Simulation summary

We ran PBEsol on the band of the O-H stretch of weakly hydrogen-bonded OH bonded to Si (the highest in wavenumber of 3 such; 2 modes per cell) at the reacting site after the step Hf-O-H* + ZrCl4 → Hf-O-ZrCl3* + HCl (earlier: HfCl4 binds at O-H and loses Cl as HCl, then H2O replaces the grafted group's Cl with OH, releasing HCl (three times)) on alpha-cristobalite SiO$_2$ (101) surface carrying 4.9 × 10¹⁴ single silanols/cm² (A$_{cell}$ = 1.6 nm²) (remark: the product may have lower forms) and found that its mean internuclear distance r of the bonds taking part in the stretch is 0.978 angstrom.